Computed values

[LDA] CrRu2 (P63/mmc), (10-10) surface, 3.6 Å film: work function Φ = 4.2 eV
[rev-vdW-DF2] Al1 In2 P1 Sb2 (P3m1), neutral antimony vacancy (V_{Sb}) (site 1 of 4), 48-atom supercell: theoretical energy gap between occupied and unoccupied states = 0.000 eV
[rVV10] Cl4 O1 Re1 (I4): largest local magnetic moment (spin contribution) = 0.376 μ_B
[HSE12s] ZrTaRu, (110) film, about 11 Å thick: theoretical energy band gap = 0.0 eV